Computed values

r2SCAN+rVV10 run on Ag_1 on clean InAs(110) finished: nearest-neighbor As distance at the lowest-energy site = 2.78 Å, zad − z_top(clean) at the lowest-energy site = 0.46 Å, q_Bader at the most stable adsorption site = 0.09 e, abs(ms) of the adatom from Hirshfeld partitioning, lowest-energy adsorption site = 0.26 μB